thermal Rh ALD on Rh(211) using sequential pulses of Rh(EtCp)(chd), O₂ and H₂ (doses: 10 Pa for 2 s then 100 Pa for 10 s then 100 Pa for 10 s, with 5 s purges, chd: 1,3-cyclohexadiene) was studied in a mean-field microkinetic model on optB88-vdW//rev-vdW-DF2 (worse than guessing on published processes) (remark: this model missed its lab check; every site acts as a step edge in the model; the precursor already loosens a ligand as it lands; the model has no sink for the precursor's carbon, so any that stays limits growth; saturation is unsure, as dense layers rebuild the surface; no growth of Rh; that may be false, as this functional puts deposition too far uphill), where its net Rh loading per cycle at T = 100 °C equals 0.016 atoms/nm².